Calculated properties

1. hafnium zirconium selenide Hf2ZrSe6 in P-3m1, trigonal, neutral antisite Hf on the Zr sublattice (Hf_{Zr}), 36-atom host supercell, chemical potentials taken from the elemental phases: rev-vdW-DF2 (remark: doubtful: it includes the strain energy of another functional's geometry) ΔE_f 0.05 eV
2. Mg3ICl5 in P31m, trigonal, 2D sheet, 1L: rev-vdW-DF2 E_vac − E_CBM 2.49 eV
3. tantalum disilicide (TaSi2) in I4/mmm, tetragonal: PBEsol electronic DOS g(E_F) 0.281 states/eV per atom, mean Fermi speed 7.701 10⁵ m/s
4. Mg-Cu-Al compound MgCuAl2, film, in (001) orientation,, ~14 Å thick: r2SCAN calculated band gap 0.00 eV
5. yttrium gallium nitride YGa3N4 in P3m1, trigonal: HSE06 calculated largest spacing between adjacent energy levels near the Fermi level 2.734 eV, calculated HOMO-LUMO energy gap ΔE_HL 2.734 eV
6. ZrTa7C8 in P2/m: r2SCAN lattice constant a 5.504 Å, unit-cell parameter b 3.179 Å, lattice parameter c 10.54 Å, conventional-cell β 100.0 degrees
7. W in Im-3m, (111) surface, 21.1 Å film: PBE electronic DOS g(E_F) 0.386 states/eV per atom
8. Ag6SnSb in Pmm2, In substituting for Sn, 1 in 4: PBE ΔE_sub -0.12 eV